{"compound": "RuCoSn2", "space_group": "P21", "system": "+0.5% biaxial strain in the (010) plane", "method": "DFT (PBE)", "longest Ru bond length in the first coordination shell [Å]": 3.209, "out-of-plane strain ε⊥ for the (010) orientation [%]": -0.452}
{"compound": "MgCdSe2", "space_group": "P3m1", "system": "on the lattice of MgZnSe2", "method": "DFT (PBE)", "⟨dNN⟩ [Å]": 2.523, "average of the 4 shortest interatomic distances from the Cd site [Å]": 2.578}
{"compound": "Sn3GeO8", "space_group": "C2/m", "system": "-2.4% [010] uniaxial strain, lateral dimensions fixed", "method": "DFT (PBE)", "hole effective mass (harmonic mean over directions) [m0]": 1.548}
{"compound": "wurtzite gallium(III) arsenide", "space_group": "P63mc", "method": "hybrid DFT (HSE06)", "computed direct gap Eg,dir [eV]": 1.012, "measured": "GaAs (F-43m): band gap = 1.42 eV (300 K, bulk)"}
{"compound": "LaLuO3", "space_group": "Pnma", "method": "DFT (PBEsol)", "longest Lu bond length in the first coordination shell [Å]": 2.220}
{"compound": "RuCo11", "space_group": "Pmm2", "method": "DFT (r2SCAN)", "remark": "doubtful: it includes the strain energy of another functional's geometry", "formation energy per atom [eV/atom]": 0.06}
{"compound": "gamma-GaSe", "space_group": "R3m", "method": "PBE+D3(BJ)", "remark": "without LO-TO splitting", "top zone-centre optical mode [cm^-1]": 309, "measured": "highest zone-centre phonon = 307.4 cm⁻¹ (γ, single crystal, 298 K, A1 mode, Raman scattering)"}
{"compound": "Mn2PtPd5", "space_group": "P4/mmm", "method": "DFT (PBEsol)", "atomic volume [Å3/atom]": 14.3}
{"compound": "MgZnSe2", "space_group": "P3m1", "system": "biaxially strained by +1.6% in the (0001) plane", "method": "DFT (PBE)", "strain energy Es [meV/atom]": 3.460, "half-trace of the in-plane stress tensor (compression negative) [GPa]": 1.428}
{"compound": "SnSi3O8", "space_group": "C2", "system": "biaxially strained by -3.6% in the (001) plane", "method": "HSE06@PBE", "computed band gap Eg [eV]": 5.35}
{"compound": "InCuOTe", "space_group": "Pmm2", "system": "external pressure of 2 GPa", "method": "WC", "electronic density of states near the Fermi level (within about 0.2 eV) [states/eV per atom]": 0.303, "average Fermi velocity [10⁵ m/s]": 4.143}
{"compound": "Na2LiBiO4", "space_group": "P-6m2", "method": "SevenNet-l3i5 (machine-learned potential)", "lowest optical-branch frequency at the BZ center (negative for an imaginary mode) [cm^-1]": 69.42}